Computed values

At the r²SCAN+rVV10 level, Dy₃Co₃Zn (space group Cmcm, no. 63) (remark: 4f moments left out) shows a net magnetization of 0.0 μ_B/atom.
According to r²SCAN, Sc₃Sb₂Te (space group P3̄m1, no. 164) has a net magnetization of 0.0 μ_B/atom.
At the r²SCAN+rVV10 level, Bi7AuAs8S24 (space group P1) shows a net magnetization of 0.0 μ_B/atom.
At the HSE level, Ba₄Mo₃O₁₀ (space group I4/mmm, no. 139) (remark: the magnetic order is undecided) shows a net magnetization of 0.0 μ_B/atom.
According to GGA-PBEsol, ordered Zr₀.₅Ti₀.₅Si (space group Pmn2₁, no. 31) has a net magnetization of 0.0 μ_B/atom.
According to HSE, Zn₂SiSe₄ (space group I4̄, no. 82) has a net magnetization of 0.0 μ_B/atom.
At the r²SCANh level, Cu₂HgSnTeSe₃ (space group Cm, no. 8) shows a net magnetization of 0.0 μ_B/atom.
At the r²SCAN level, Ga₁₁AlSi₃₆C₃₆N₁₂ (space group Cm, no. 8) shows a net magnetization of 0.0 μ_B/atom.
At the r²SCAN level, NaYZn₁₇ (space group R3m, no. 160) shows a net magnetization of 0.0 μ_B/atom.
At the r²SCAN+rVV10 level, Rb₃In₂Bi₃ (space group Cmcm, no. 63) shows a net magnetization of 0.0 μ_B/atom.
At the r²SCAN level, Sc3Ge (space group P42/n) (remark: the magnetic order is undecided) shows a net magnetization of 0.4 μ_B/atom.
At the r²SCAN level, CrNi₂₇Si₂₆ (space group Pm3̄m, no. 221) (remark: the magnetic order is undecided) shows a net magnetization of 0.1 μ_B/atom.